| formula | functional | remark | binding energy (energy released on pairing) for neutral defects [eV] |
|---|---|---|---|
| Fe substituting for Mo adjacent to V_Te in free-standing monolayer 2H-MoTe2 | r2SCAN+rVV10 | not checked against measurements | 1.08 |
| substitutional Ga on the Sn site adjacent to a S vacancy in freestanding single-layer 1T-SnS2 | HSE06 | not checked against measurements | 1.78 |
| C on N's site beside a vacancy of N in free-standing monolayer h-BN | rev-vdW-DF2 | not checked against measurements | 2.28 |